Formula & Symmetry & System & Method & Result \\
\hline
In$_2$Ga$_4$PSb$_5$ & P3m1 & Sn dopant on a Sb site (site 2 of 5), 5% Sn substitution & PBE0 & calculated highest occupied to lowest unoccupied eigenvalue gap 0.000 eV \\
CaF$_2$ (calcium fluoride) & Pnma & Er dopant on a Ca site, 1/8 substitution & HSE06 & calculated highest occupied to lowest unoccupied eigenvalue gap 1.796 eV; net spin magnetisation per cell 2 μB; largest local spin magnetic moment μ$_{spin}$ 2.002 μB \\
rhombohedral barium bismuthate & - & Au dopant on a Bi site (site 2 of 2), 1/6 substitution & HISS & calculated highest occupied to lowest unoccupied eigenvalue gap 1.456 eV \\
In$_2$Al$_4$N$_3$P$_3$ & P3m1 & neutral Al vacancy (site 3 of 4), periodic cell with 48 atoms & HSE06 & calculated highest occupied to lowest unoccupied eigenvalue gap 0.000 eV \\
Si$_2$CN$_4$ & Aea2 & Mn dopant on a Si site, 12.5% Mn substitution & LDA & calculated highest occupied to lowest unoccupied eigenvalue gap 0.280 eV \\
LiSn15Se16 & Im-3m & - & r2SCAN & calculated highest occupied to lowest unoccupied eigenvalue gap 0.000 eV \\
Ag2HgSnS2Se2 & Fmm2 & Si substituting for Sn, 1 in 4 & AM05 & calculated highest occupied to lowest unoccupied eigenvalue gap 0.045 eV \\
In3GaP2Sb2 & P1 & Zn substituting for Ga, 1 in 4 & r2SCAN & calculated highest occupied to lowest unoccupied eigenvalue gap 0.000 eV \\
SrNi$_2$F$_6$ & P$\bar{3}$1m & Cu dopant on a Ni site, 1/6 substitution & HSE06 & calculated highest occupied to lowest unoccupied eigenvalue gap 4.459 eV; net spin magnetisation per cell 11 μB; largest local spin magnetic moment μ$_{spin}$ 1.799 μB \\
Ca$_3$V$_2$O$_8$ (calcium orthovanadate) & C2/m & Sn dopant on a vanadium site, 1/8 substitution & HISS & calculated highest occupied to lowest unoccupied eigenvalue gap 3.491 eV; net spin magnetisation per cell 1 μB; largest local spin magnetic moment μ$_{spin}$ 0.847 μB \\
B6P2AsSb3 & P3m1 & neutral Sb interstitial, 48-atom cell & r2SCAN & calculated highest occupied to lowest unoccupied eigenvalue gap 0.000 eV \\
Zr2N2Se & P63/mmc & P substituting for N, 1 in 16 & PBEsol & calculated highest occupied to lowest unoccupied eigenvalue gap 0.000 eV \\
RuAl2 & Fddd & - & LDA & calculated highest occupied to lowest unoccupied eigenvalue gap 0.077 eV \\
InBiTe & Pnma & Sb substituting for Te, 1 in 8 & PBEsol & calculated highest occupied to lowest unoccupied eigenvalue gap 0.000 eV \\
thortveitite-type scandium pyrogermanate & - & Ni dopant on a Ge site, 1/8 substitution & r²SCAN+rVV10 & calculated highest occupied to lowest unoccupied eigenvalue gap 0.471 eV \\
PtPdTe2Se2 & Pc & neutral Te-on-Se antisite (next to 1 Pd, 2 Pt and 1 Te), 24-atom cell & optB86b-vdW & calculated highest occupied to lowest unoccupied eigenvalue gap 0.000 eV \\